CHCCCH on the (100) surface of rhodium by detailed balance with unit sticking on r2SCAN+rVV10//rev-vdW-DF2 (remark: the same calculation in rev-vdW-DF2 missed its lab check on binding energies) -> log₁₀ of the desorption rate coefficient in s⁻¹ at 200 °C -41.0, log₁₀ of the desorption rate coefficient in s⁻¹ at 300 °C -30.7, log₁₀ of the desorption rate coefficient in s⁻¹ at 400 °C -23.4
CH3Cl adsorbed on Al/Ru-terminated RuAl(110) by detailed balance with unit sticking on rev-vdW-DF2 (remark: this method missed its lab check on binding energies) -> log₁₀ of the desorption rate coefficient in s⁻¹ at 200 °C 8.4, log₁₀ of the desorption rate coefficient in s⁻¹ at 300 °C 9.5, log₁₀ of the desorption rate coefficient in s⁻¹ at 400 °C 10.2
Al(C2H5)2Cl(ads) on RhAl(110) with Al/Rh termination by detailed balance with unit sticking on r2SCAN+rVV10//rev-vdW-DF2 (remark: the same calculation in rev-vdW-DF2 missed its lab check on binding energies) -> log₁₀ of the desorption rate coefficient in s⁻¹ at 200 °C -2.8, log₁₀ of the desorption rate coefficient in s⁻¹ at 300 °C 0.8
Mo(CH2CHCH2)Cp(CO)2 adsorbed on Mo(111) by detailed balance with unit sticking on RPBE//rev-vdW-DF2 (remark: the same calculation in rev-vdW-DF2 missed its lab check on binding energies; some starts fell apart, so it may be short-lived) -> log₁₀ of the desorption rate coefficient in s⁻¹ at 200 °C -2.4, log₁₀ of the desorption rate coefficient in s⁻¹ at 300 °C 1.7, log₁₀ of the desorption rate coefficient in s⁻¹ at 400 °C 4.5